Computed values

When Zn2In2Ga15 (R-3m) is calculated with DFT (r2SCAN), the free-carrier plasma frequency is 5.88 eV, the RMS Fermi velocity is 8.25 ×10⁵ m/s, the product of electrical resistivity ρ and carrier mean free path λ is 12.4 ×10⁻¹⁶ Ω m², the ωp,min is 5.66 eV, the largest principal plasma frequency is 6.31 eV and the ρλ product along the best axis is 11.5 ×10⁻¹⁶ Ω m².
We ran DFT (r2SCAN) on Al2Ga4Zn5 (C2/m) and found that its aluminum 3p occupation number per atom is 2.5 and its centre of gravity of the occupied Al 3p states with respect to the Fermi energy is -4.55 eV.
When IrRa3LiO6 (C2/c) is calculated with hybrid DFT (HSE06), the theoretical smallest valence-to-conduction band separation at the same k-point is 1.64 eV.
We ran DFT (r2SCAN) on SnSc2S (R3m) and found that its N(EF) with SOC is 0.56 per eV per atom.
When Al3Fe4Cr (P4/mmm) is calculated with DFT (r2SCAN), the log-log slope of magnetic moment versus volume is 1.50 and the incompressibility K is 138 GPa.
We ran DFT (r2SCAN) on HfTaRu2 (Fm-3m) and found that its density ρ is 14.4 g/cm3.
We ran DFT (r2SCAN) on Y6IrSi2 (P-62m) and found that its Vzz(Si) is 0.81 ×10²¹ V/m² and its Si-site field-gradient asymmetry parameter is 0.00.
We ran DFT (r2SCAN) on Al2Pd7Si2 (Imm2) and found that its average volume per atom is 14.6 Å³ per atom.
We ran DFT (r2SCAN) on In5CoHo (P4/mmm) and found that its holmium 5d occupation number per atom is 2.5, its centre of gravity of the occupied Ho 5d states with respect to the Fermi energy is -2.52 eV, its cobalt 3d occupation number per atom is 8.0, its centre of gravity of the occupied Co 3d states with respect to the Fermi energy is -1.36 eV, its indium 5s occupation number per atom is 1.1 and its centre of gravity of the occupied In 5s states with respect to the Fermi energy is -5.92 eV.
We ran DFT (r2SCAN) on strontium zirconium trioxide (P4/mbm) and found that its ⟨q_Bader⟩(Sr) is 1.63 e, its ⟨q_Bader⟩(Zr) is 2.65 e and its ⟨q_Bader⟩(O) is -1.43 e.
We ran r²SCAN+rVV10 on spinel CdLu2Se4 and found that its formation energy is -1.71 eV atom⁻¹.
When U3PaK2O12 (R-3m) is calculated with DFT (r2SCAN), the average volume per atom is 19.8 Å³ per atom.